Simulation summary

Formula, Symmetry, Case, Method, Result, expt.
(100) hafnium titanate surface, Pmn21, 5.8 Å thick, vdW-DF-cx, theoretical Eg 4.11 eV, "HfTiO4 (orthorhombic, Pbcn): optical gap 3.42 eV (film, annealed, indirect allowed transition, XPS Hf:Ti 0.38:0.62, optical absorption)"
PdNiSi2, Pmn21, "neutral silicon-site vacancy (VSi) (site 2 of 2), 32 atoms/cell", DFT (PBEsol), mean radial shift ⟨Δr⟩ of the defect's first neighbours (negative if inward) -0.017 Å; maximum change in position of a host atom 0.170 Å, -